Task: estimate the r2SCAN+SOC result for NbTi₃P₂ in I4mm, tetragonal.
Answer: mean atomic volume 14.9 Å³/atom

Task: estimate the r2SCAN result for Ge₄Si₅C₃ in Pm, monoclinic (P = 12 GPa).
Answer: mean atomic volume 14.6 Å³/atom

Q: What does PET-OMat-S (machine-learned potential) give for CaY₂Pt₃ in P4/mmm, tetragonal?
A: The ΔEf is -1.13 eV atom⁻¹.

Task: estimate the EAM (force field) result for Ta8W in I4/mmm (+3.6% shear strain between [100] and [001]).
Answer: strain energy Es 6.451 meV per atom and shearing stress 3.242 GPa

Q: What does r2SCAN give for Cu₂ZnSnSSe₃ in P1, triclinic?
A: The longest Zn–X distance (X = first-shell neighbor) is 2.471 Å.

Task: estimate the PET-OMat-S (machine-learned potential) result for Co2VSi2 in I4/mmm (on the lattice of Co2ZrSi2).
Answer: single-crystal elastic constant C44 33.41 GPa, Voigt-Reuss-Hill Poisson ratio ν_VRH 0.315, speed of sound (longitudinal, polycrystalline) 5.771 km s⁻¹, shear sound speed (polycrystalline) 3.001 km s⁻¹ and θD from elastic constants 419.2 K

Q: What does LDA give for KZr₃O₆ in Cm, monoclinic?
A: The DOS near EF (about ±0.2 eV) is 0.478 states/eV per atom.

Q: What does r2SCAN+SOC give for Zr₆GeP₂ in P6̄2m, hexagonal?
A: The DOS near EF (about ±0.2 eV) is 0.286 states/eV per atom.